Interstitial Pt in 4H-SiC (P63mc) (4H polytype, charge 0) was studied in r²SCAN (remark: such values missed their lab check), where its initial-state C 1s binding-energy shift from the perfect crystal (one atom 3.2 Å from the defect's centre, the lower in value of 2 sorts there) equals 0.06 eV, its initial-state C 1s binding-energy shift from the perfect crystal (one atom 3.2 Å from the defect's centre, the higher in value of 2 sorts there) equals 0.16 eV and its initial-state C 1s binding-energy shift from the perfect crystal (one atom 3.8 Å from the defect's centre) equals -0.26 eV.